| compound | symmetry | theory | independent-particle birefringence Δn in the long-wavelength limit | index of refraction n(λ → ∞) at the independent-particle level |
|---|---|---|---|---|
| GaAlSiO4 | Pna21, no. 33 | r2SCAN with independent particles and HSE06's gap, at long wavelengths | 0.091 | 1.80 |